Computed values

Compound  Symmetry  Method  Largest local moment [μB]  Volume magnetization μ0M [T]  FM stabilisation energy against the most favourable competing order [meV per magnetic atom]  experiment
Fe3O4  #12  r2SCAN+U  3.92  0.77  -152  Fe3O4 (Fd-3m): ordered moment = 3.6 μB (single crystal, for Fe, 298 K, B (octahedral) site, possibly 1.2% Ti, room temperature uncertain); Fe3O4 (spinel, Fd-3m): saturation magnetisation = 0.6 T (298 K)
Li2CoFe3O6  C2  r2SCAN+U  3.96  0.74  -61  -